DFT results

Task: estimate the r²SCAN+rVV10 with HSE06 band edges result for the Ta (110)–1L antimonene interface (remark: this method failed a lab check: a barrier's change between two contacts, against spectra).
Answer: electron barrier 0.789 eV and hole barrier 0.681 eV

Q: What does r²SCAN+rVV10 with HSE06 band edges give for the IrTe2–1L MoSSe (Se side down) interface (remark: this method failed a lab check: a barrier's change between two contacts, against spectra)?
A: The electron barrier is 1.15 eV and the hole barrier is 0.795 eV.

Q: What does r²SCAN+rVV10 with HSE06 band edges give for Mo (110) (Im-3m) on ScTaO4 (110) (P2/c), fit 3 (remark: this method failed a lab check: a barrier's change between two metals on one substrate)?
A: The electron barrier is 1.55 eV and the hole barrier is 4.24 eV.

Task: estimate the r²SCAN+rVV10 with HSE06 band edges result for Mo2C (010) (Pbcn) on Na2S (111) (Fm-3m) (remark: this method failed a lab check: a barrier's change between two metals on one substrate).
Answer: electron barrier 0.229 eV and hole barrier 3.36 eV

Task: estimate the r²SCAN+rVV10 with HSE06 band edges result for Pt2Si (100) (I4/mmm) on Sr2In2O5 (100) (Ima2) (remark: this method failed a lab check: a barrier's change between two metals on one substrate).
Answer: electron barrier 0.987 eV and hole barrier 1.31 eV

Task: estimate the r²SCAN+rVV10 with HSE06 band edges result for MgAu (100) (Pm-3m) on Ba3SiO5 (001) (I4/mcm) (remark: this method failed a lab check: a barrier's change between two metals on one substrate).
Answer: electron barrier 1.95 eV and hole barrier 2.99 eV

Task: estimate the r²SCAN+rVV10 with HSE06 band edges result for CoAl(110) on HfO2(111) (baddeleyite structure).
Answer: electron barrier 1.74 eV

Q: What does r²SCAN+rVV10 with HSE06 band edges give for AuZn (100) (Pm-3m) on HfSiO4 (110) (I41/amd), fit 2 (remark: this method failed a lab check: a barrier's change between two metals on one substrate)?
A: The electron barrier is 2.18 eV and the hole barrier is 5.11 eV.